## ilmenite-type CuVO3 (space group R-3, #148)
r2SCAN+U with the gap of HSE06, with independent particles results
k_film(248 nm): 1.39
refractive index n of the film at 248 nm: 2.63

## Ag2ZnSnS4 (space group I-4), temperature: 300
Boltzmann equation in PET-MAD, on a structure that the potential relaxed and DFT didn't results
relative weight of the Wigner coherence term in κ_lat at 300 K (BTE with an ML interatomic potential): 14.94 %
Γ_4ph/Γ_total of heat-carrying modes (300 K, BTE, ML potential): 28.9 %
Λ_50 at 300 K (phonon BTE, MLIP): 10.2 nm
κ_L along a at 300 K (MLIP, BTE): 0.79 W/mK
lattice contribution to the thermal conductivity along b at 300 K (Boltzmann transport, ML interatomic potential): 0.79 W/mK
lattice thermal conductivity κ_L in the c direction at 300 K from the phonon BTE with a machine learning interatomic potential: 0.70 W/mK

## Ba4SrFeSb2O12 (space group I4/mmm)
r2SCAN+U results
crystallographic density D_x: 6.25 g cm⁻³

## monoclinic RbLiMg5Zn2Te8 (space group Cm, #8)
HSEsol results
magnetic moment per atom: 0.00 μB per atom

## Mg6Zn2NiO9 (space group P-3m1), (10-16) surface
DFT-r2SCAN results
ionization energy: 4.15 eV

## double perovskite Sr2CoTeO6
r2SCAN+U results
magnetic moment per atom: 0.00 μB per atom

## monoclinic In4SeS3 (space group Cc, #9), gap: HSE06, wavelength: 633, thickness: 500
DFT-r2SCAN results
calculated E_P at the smallest direct gap: 3.92 eV

## tetragonal Mg4AuV3O12 (space group I-42d, #122)
DFT-HSE06 results
calculated minimum vertical gap between the valence and conduction bands: 3.09 eV
crystallographic density D_x: 4.60 g cm⁻³
decomposition energy ΔE_d (compound minus competing phases): 88 meV atom⁻¹